{"formula": "Ti diffusion along the Σ5 (001) twist grain boundary in bcc Mo", "xc": "r²SCAN", "remark": "this method missed its lab check", "relative energy of substitutional Ti, referenced to the most stable Ti state there [eV]": 0.00, "energy of the Ti_Mo–V_Mo pair relative to the most stable Ti state there [eV]": 1.33, "relative stability of the Ti interstitial/interstitialcy (energy above the lowest-energy Ti state there) [eV]": 1.97}